| crystal | case | theory | remark | result |
|---|---|---|---|---|
| zinc-blende SiC | substitutional gadolinium on the silicon site, atoms exchanged with reservoirs of the pure elements | r2SCAN with HSE06 band edges | not converged with the cell's size; the guest's 4f shell is frozen; not checked against measurements | formation energy with the Fermi level at midgap 4.80 eV; equilibrium charge state for a mid-gap Fermi level 0.00 e |
| clean Ru(0001) | reaction Ru(dmpd)2 → C14H21Ru* + H* (by C-H scission; Ru(dmpd)2 = bis(2,4-dimethylpentadienyl)ruthenium) at a full inhibitor layer of acetylacetone (enol) (bound by Hacac → C5H7O2* + ½ H2; 2.5 per nm²), less one molecule per cell,, simulation cell cross-section 1.57 nm² | optB88-vdW//r2SCAN+rVV10 | not checked against measurements | transition-state energy referenced to the reactants at infinite separation -0.11 eV; activation energy from the adsorbed state 1.09 eV; shift of the transition-state energy by the inhibitor, inhibited less uninhibited surface, each at its best site 2.49 eV; final-state energy with products adsorbed, relative to reactants at infinite separation -0.73 eV |
| di-sec-butylamine adsorbed on bare Cu(111) | coverage 0.67 per nm², intact | r2SCAN+rVV10 | - | deformation energy of the surface 0.14 eV; molecular deformation energy on adsorption 0.23 eV; interaction energy of the deformed adsorbate and surface -1.72 eV; nonlocal correlation contribution to the adsorption energy (dispersion) -0.74 eV |
| H-covered 4H-SiC(000-1) | neutral Ge atom on Si's site, 0.98 nm² cell | r2SCAN+rVV10 | - | change in the cell's outward dipole (with Ge in the second atomic layer, from the slab with Ge in the sixth atomic layer) 0.01 e Å; change in the cell's outward dipole (with Ge in the fourth atomic layer, from the slab with Ge in the sixth atomic layer) 0.00 e Å |
| TiN/Ga0.67Sc0.33N/TiN stack in short circuit ((0001)-oriented wurtzite film, N-terminated (111) electrodes) | 8 cation layers, cation-ordered alloy with the minority species in zigzag chains, rocksalt-structured TiN strained into lattice match with the film, sharp-interface monodomain model, layers indexed from the interface at the tail of P | r2SCAN+rVV10 | not checked against measurements | local cation–anion polar displacement normal to the interface at cation plane 7 0.56 Å; local cation–anion polar displacement normal to the interface at cation plane 8 0.62 Å |
| aqueous conversion of [Hg(CH3N5)(OH)(H2O)2]⁺ (distorted seesaw, singlet, ligand bound by 1 ring N, protonated at ring N) to [Hg(CH3N5)(OH)]⁺ (linear, singlet, ligand bound by 1 ring N, protonated at ring N) | balanced by liquid water; ligand, in any protonation state: 5-aminotetrazolate | ωB97M-V/SMD//B3LYP-D4 with no outer waters | not checked against measurements | standard Gibbs energy change (ΔG°, 25 °C) -6.5 kJ mol⁻¹ |
| bare (100) face of TiN | tricarbonyl(trimethylenemethane)ruthenium adsorbed on a full inhibitor layer of butyltrihydroxysilane (bound by Si(nBu)(OH)3 → SiC4H11O3* + ½ H2; 5.6 per nm²), 1.78 nm² slab cell, gas phase at 10 Pa | transition-state theory on rev-vdW-DF2//r2SCAN+rVV10 | not checked against measurements; its electronic state is in doubt; with estimated vibrations | common logarithm of the fraction of sites occupied by the intact molecule at equilibrium at 250 °C, disregarding reactions -11.4 |
| amorphous phase of In-Ga-Zn-O with 3:1:2 cation stoichiometry | O atom (bonded to 3 In; 2.80 Å from the defect) at an O vacancy (charge 0; the missing O was bonded to 1 In, 1 Ga and 2 Zn; nearest metals Ga at 1.8 Å, Zn at 1.9 Å, Zn at 2.4 Å, In at 2.5 Å and In at 3.4 Å) | r2SCAN | not checked against measurements; a learned potential made the glass; with the core hole its sign may differ | initial-state O 1s core-level binding energy shift relative to the O average in the defect-free film -0.50 eV; O 1s binding energy shift in the initial-state approximation, relative to the same atom without the defect 0.20 eV |